rhombohedral Cl6 Rb1 W1 (R$\bar{3}$m, #166) was studied in r²SCAN (remark: doubtful: a missing or small moment may come from starting with too little spin, or none), where its density of states within about 0.4 eV of the Fermi energy equals 0.888 states/eV per atom. Cl substituting for C in Hf6CN (P-31c) (25% Cl) was studied in r2SCAN+rVV10, where its density of states within about 0.4 eV of the Fermi energy equals 0.557 states/eV per atom. Within GGA-PBEsol, monoclinic Se8 Sn2 Zr3 (C2/m, #12) (remark: doubtful: the gap is so narrow that the bands may be inverted) is found to have a hole conductivity effective mass (directional harmonic mean) of 0.337 m0. Within revTPSS, a neutral Ge vacancy in Nb2Mn3Ge (R-3m) (24-atom cell) is found to have a density of states within about 0.4 eV of the Fermi energy of 1.165 states/eV per atom, a degree of spin polarisation around E$_{F}$ of 19.66 % and a maximum atom-resolved spin moment of 1.868 Bohr magnetons. $\mathrm{Ir_{Al}}$ in alpha2-Ti$_{3}$Al (sublattice concentration 1/6) was studied in rSCAN, where its theoretical ε(lowest unoccupied) − ε(highest occupied) equals 0.000 eV. Within vdW-DF-cx, neutral $\mathrm{Nb_{Ru}}$ (next to 8 Nb and 6 Ru) in tetragonal Nb4 Ru5 Zn1 (P4/mmm, #123) (40-atom host supercell) is found to have a density of states within about 0.4 eV of the Fermi energy of 0.864 states/eV per atom. $\mathrm{Zr_{Ta}}$ in trigonal Nb1 Ru6 Ta2 Ti3 (P$\bar{3}$m1, #164) (sublattice concentration 1/8) was studied in r²SCAN, where its unit cell dimension a equals 4.407 Å, its length of lattice vector c equals 10.81 Å, its average bond length at the dopant site (8 nearest neighbors) equals 2.737 Å and its per-atom volume change ΔV/V$_{0}$ equals 0.434 %. Within r2SCAN+D3(BJ), a neutral S vacancy (site 2 of 8) in WTiMo2S8 (P3m1) (36-atom cell, from the pure elements) is found to have a formation enthalpy of 3.43 eV.